Calculations on substitutional Ta on the Ni site at the Σ5(310)[001] symmetric tilt grain boundary of CsCl-type NiAl (segregant areal density 1.29 nm^-2) with DFT (PBEsol) (remark: not checked against measurements) yield a ΔE_seg, most stable site, referenced to the like site in bulk NiAl (negative for binding) of -2.02 eV.